DFT results

We ran PBE on a S1 Se1 Sn2(11-20) slab (R-3m) (4.2 Å slab) and found that its valence band maximum below the vacuum level is 4.86 eV.
We ran HSE06@PBE on Hfᵢ⁰ in HZO (HfZrO₄) (I4₁/a) (supercell of 24 atoms) and found that its computed maximum gap around the Fermi energy is 3.579 eV and its computed HOMO-LUMO gap is 1.134 eV.
We ran PBEsol on the (111) face of cuprite (cuprous oxide) (4.9 Å slab) and found that its mean nearest-neighbor separation is 1.823 Å, its separation of the film's two opposite outermost atomic planes is 3.930 Å and its closest atom–atom distance is 1.803 Å.
We ran PBE on the Pd-Au-Sn compound PdAuSn₈ (C222) and found that its lattice parameter a is 6.622 Å, its unit-cell edge length b is 11.77 Å, its lattice constant c is 6.540 Å, its density is 8.168 g/cm³, its mean nearest-neighbor separation is 2.839 Å and its closest atom–atom distance is 2.825 Å.